Calculated properties

formula & space group & case & functional & remark & surface energy [J/m²] & experiment \\
\hline
zinc-blende GaSb & F-43m & (110) surface, 8.8 Å film & PET-OMat-S (machine-learned potential) & - & 0.45 & - \\
L10 CoPt & P4/mmm, #123 & (110) surface plane, slab thickness = 11.4 Å & PBE & - & 2.13 & - \\
Al6As5P & P31m, #157 & (10-10) surface plane, slab thickness = 18.1 Å & AM05 & doubtful: it includes the strain energy of another functional's geometry & 0.67 & - \\
VCrH & Cm, #8 & (010) surface plane, slab thickness = 5.8 Å & MACE-MPA-0 (machine-learned potential) & - & 2.72 & - \\
InAlSb2 & P3m1, #156 & (11-20) surface plane, slab thickness = 8.9 Å & PBEsol & - & 0.45 & - \\
SiO2 (silica) & C222_1, #20 & (110) surface plane, slab thickness = 4.4 Å & r²SCAN & - & 0.67 & SiO2 (amorphous): mean surface energy 0.259 J/m² (296 K, surface enthalpy, dried precipitated silica gel, heat of solution calorimetry) \\
NaTl & Pm-3m & (110) surface, 8.1 Å film & vdW-DF2 & doubtful: it includes the strain energy of another functional's geometry & 0.35 & - \\
TiSi (titanium monosilicide) & Cmmm, #65 & (100) surface plane, slab thickness = 5.4 Å & PBEsol & - & 1.83 & - \\